{"formula": "orthorhombic InZnAsTe", "sg": "Pmn2_1", "case": "element: Te", "xc": "r²SCAN, initial state alone", "average tellurium 3d5/2 XPS binding energy (initial-state estimate) [eV]": 571.48, "initial-state ΔEB of Te 3d5/2 (max − min over sites) [eV]": 0.00}